DFT results

| compound | symmetry | case | theory | remark | result | expt. |
|---|---|---|---|---|---|---|
| BePbSb2 | I-42d, #122 | under biaxial strain of -1% in the (100) plane | r2SCAN+D3(BJ) | - | density of states N(E) averaged over approximately EF ± 0.2 eV 0.104 states/eV per atom; energy relative to the unstrained structure 1.404 meV/atom; ⟨σ∥⟩ (tension positive) -0.772 GPa | - |
| Ag2BeS4Si | I-42m, #121 | - | DFT (PBEsol) | - | incompressibility 78 GPa | - |
| MgGeP2 | P-4m2 | - | HISS+SOC | - | computed band gap Eg 1.34 eV | MgGeP2 (sphalerite, F-43m): band gap 2.0 eV |
| NbPd4 | I4/m, #87 | - | PET-OMat-S (machine-learned potential) | - | stiffness matrix element C44 94.94 GPa; polycrystalline Poisson's ratio ν (Hill average) 0.346; polycrystalline longitudinal elastic wave velocity vl 4.957 km s⁻¹; polycrystalline transverse sound velocity 2.405 km s⁻¹; Debye temperature from elastic constants 321.8 K | - |
| CuGa2LiSSe3 | Cm, #8 | - | hybrid DFT (HSE06) | - | atomic volume 21.7 Å³/atom | - |
| Ba2BiO6Sc | R-3, #148 | under biaxial strain of +2% in the (0001) plane | M05-2X | - | computed lowest direct bandgap 6.671 eV | - |
| Al3B2P4Sb | R3m, #160 | keeping the Al3B2As4Sb lattice | DFT (r2SCAN) | - | lowest optical-branch frequency at the BZ center (negative for an imaginary mode) 56.83 cm^-1 | - |
| CsLiMnTe2 | I-4m2, #119 | +1.6% biaxial strain in (001), no Poisson relaxation | hybrid DFT (HSE06) | not the ground state | largest atomic spin magnetic moment 4.663 μ_B; energy relative to the unstrained structure 2.578 meV/atom; ⟨σ∥⟩ (tension positive) 0.746 GPa | - |
| WInO4 | Cmmm | - | PET-MAD-S 1.6 (machine-learned potential) | - | G_VRH 86.71 GPa; isotropic Young's modulus in the Voigt–Reuss–Hill (VRH) scheme 231.1 GPa; polycrystalline Poisson's ratio ν (Hill average) 0.333; polycrystalline longitudinal elastic wave velocity vl 6.408 km s⁻¹; polycrystalline transverse sound velocity 3.208 km s⁻¹; Debye temperature from elastic constants 469.1 K | - |
| Ca2HfP3SbZr | Pm, #6 | - | DFT (r2SCAN) | - | lowest optical-branch frequency at the BZ center (negative for an imaginary mode) 80.62 cm^-1 | - |
| Al2O5Zr | Cmcm, #63 | - | evGW0@r2SCAN | - | computed band gap Eg 7.47 eV | - |
| GeNi3 | P6_3/mmc, #194 | +1.2% [1-100] uniaxial strain | r2SCAN+rVV10 | - | density of states N(E) averaged over approximately EF ± 0.2 eV 0.646 states/eV per atom; energy relative to the unstrained structure 1.202 meV/atom; uniaxial stress (tension positive) 2.919 GPa | - |
| AuO3V | R-3, #148 | - | hybrid DFT (HSE06) | - | formation energy -1.37 eV atom⁻¹ | - |
| Au3Co | P4/mmm, #123 | - | hybrid DFT (HSE06) | not the ground state | computed band gap Eg 0.00 eV | - |
| Mg2YAs2 | P-3m1 | - | PET-OMAD-S (machine-learned potential) | - | stiffness matrix element C44 47.12 GPa; polycrystalline Poisson's ratio ν (Hill average) 0.271; polycrystalline longitudinal elastic wave velocity vl 5.091 km s⁻¹; polycrystalline transverse sound velocity 2.856 km s⁻¹; Debye temperature from elastic constants 338.4 K | - |
| geikielite (MgTiO3) | R-3 | -1.5% uniaxial strain along [0001] | HSE06+BSE | - | Eb^exc of the direct-exciton ground state 0.924 eV; lowest optically allowed excitonic transition energy 4.386 eV; real part of the complex refractive index at 589 nm with excitonic effects 2.243 | unstrained MgTiO3 (geikielite (hexagonal), R-3): refractive index 2.19 (mean index) |